First-principles data

r²SCAN+U run on perovskite CaMnO3 (Pnma, no. 62), (100) face, outermost layer 2 O, subsurface Ca finished: displacement of surface oxygen atoms away from the middle of the slab = -0.14 Å